Calculated properties

1. single La interstitial in amorphous SiOₓ, x = 1.5, total charge +2, EF halfway between the band edges, sample mean over cells with the metal at each cell's lowest-energy site: HSE06 on r²SCAN geometries (remark: not checked against measurements; the glass is a bond-switching model; the glass settled further in some cells) incorporation energy relative to an isolated La atom -2.79 eV